Computed values

## polar orthorhombic (Pca21) HfO2 with Y on 12.5% of the cation sites and compensating vacancies on 3.12% of the O sites, (111) film at +2% biaxial strain, one quasi-random Hf28Y4O62 cell, single domain, axis 1 the long one and 3 along the polarization as counted from fluorite
r2SCAN results
remark: not checked against measurements; functionals disagree widely
piezoelectric stress coefficient e33: -1.55 C m⁻²

## ordered Hf0.5Zr0.5O2 (space group Pc), O self-interstitial adjacent to a H interstitial, polar orthorhombic phase, Hf and Zr in alternate (001) planes, charge +1, on the O site with 2 Zr at 2.04 to 2.16 Å and 1 Hf at 2.13 Å, atom: O with 1 H at 0.97 Å, 2 Hf at 2.16 to 2.23 Å, 1 Zr at 2.39 Å and 1 O at 2.43 Å, 1.0 Å from the defect
PBEsol ΔSCF on r2SCAN geometries results
remark: such values missed their lab check
O 1s XPS chemical shift vs. the equivalent site in the defect-free crystal: 2.35 eV
O 1s XPS chemical shift vs. the mean of all oxygen sites in the defect-free crystal: 2.12 eV